## Ca5Ga in P4/mmm
r2SCAN meta-GGA results
nearest neighbours (Ca–Ga): 3.19 Å
nearest neighbours (Ca–Ca): 3.49 Å

## monoclinic C5H5Cl2CuNO in No. 14
r²SCAN+rVV10 results
nearest neighbours (H–C): 1.08 Å
nearest neighbours (N–C): 1.34 Å
nearest neighbours (N–O): 1.34 Å
nearest neighbours (Cu–O): 1.97 Å
nearest neighbours (Cu–Cl): 2.22 Å

## BaZn3Sb3 in R-3
r²SCAN+rVV10 results
nearest neighbours (Zn–Sb): 2.68 Å
nearest neighbours (Ba–Sb): 3.45 Å

## orthorhombic AlMoV14 in No. 65
r2SCAN meta-GGA results
nearest neighbours (V–V): 2.49 Å
nearest neighbours (V–Mo): 2.59 Å
nearest neighbours (V–Al): 2.64 Å